{"formula": "amorphous InGaZnO₄ generated with a cooling rate of 3 K/ps", "case": "O atom (bonded to 2 In, 1 Ga and 1 Zn; 3.23 Å from the defect) at an O vacancy (charge +2; the missing O was bonded to 3 In; nearest metals In at 2.3 Å, In at 2.6 Å, In at 2.7 Å, Ga at 2.8 Å and Ga at 3.1 Å)", "xc": "LAK on r2SCAN geometries", "remark": "such values missed their lab check; a learned potential made the glass", "quadrupole coupling C_Q of ¹⁷O [MHz]": 2.65}